First-principles data

## CsHF (C2/m, No. 12), neutral vacant Cs site, 24 atoms/cell
LDA results
net spin moment of the cell: 1 μB
largest spin moment on one atom: 0.225 μB

## Hf3TaS4Se4 (Cm), neutral Se vacancy (site 1 of 4), 24-atom cell, from the pure elements
SCAN+rVV10 results
remark: doubtful: it includes the strain energy of another functional's geometry
formation energy: 3.9 eV

## CrAgSrTe3 (P2_1/m, No. 11)
TASK results
net magnetic moment: 0.5 μB/atom

## Sn2Ru (I4/mcm, No. 140), Ge at the Sn position, 6.25% Ge substitution
r2SCAN results
lattice constant a: 6.346 Å
lattice constant c: 5.762 Å
mean distance from the doped site to its 15 nearest neighbours: 3.190 Å
change in volume per atom: -1.191 %

## Ga6Ti5Hf (Immm, No. 71)
PBEsol results
formation energy: -0.5 eV/atom

## Zn5HgS6 (P3m1, No. 156), neutral vacant Zn site (site 1 of 5), 36-atom cell, chemical potentials of the pure elements
r²SCAN+SOC results
formation energy: 4.5 eV

## WMoTe4 (Pmn21), As substituting for Te (site 1 of 4), 12.5% As
TPSS results
density of states within about 0.4 eV of the Fermi level: 0.358 states/eV per atom

## AuY2Mg(1 1 0) (P4/mmm, No. 123), 7.8 Å thin film
r2SCAN results
surface energy: 1.1 J/m2

## GaMoO4(1 1 0) (I4_1md, No. 109), 4.6 Å thin film
HSE06 results
ionization energy: 5.8 eV

## V4MgS8 (F-43m, No. 216)
LDA results
largest spin moment on one atom: 1.113 μB

## Mo5W4Nb(1 0 1) (P4/mmm, No. 123), 9.3 Å thin film
HSEsol results
work function: 3.9 eV

## alpha-tin (Fd-3m, No. 227), substitutional Re atom, 1/32 substitution
SCAN results
remark: doubtful
density of states within about 0.4 eV of the Fermi level: 0.241 states/eV per atom

## Hf3C2Sb (P6_3/mmc, No. 194)
TASK results
density of states within about 0.4 eV of the Fermi level: 0.300 states/eV per atom

## Al7Cu2Y2Ca (C2/m, No. 12), neutral C interstitial, 36-atom cell, chemical potentials of the pure elements
SG4 results
remark: doubtful: it includes the strain energy of another functional's geometry
formation energy: 1.6 eV

## TiNa2GeO5 (P4/nmm, No. 129), neutral Ti-on-Ge antisite defect, 36-atom cell, chemical potentials of the pure elements
r2SCAN results
formation energy: -4.1 eV

## Al3NiIr2Ti3 (P-62m, No. 189), Ga at the Al position, 1/9 substitution
r²SCAN+SOC results
density of states within about 0.4 eV of the Fermi level: 0.374 states/eV per atom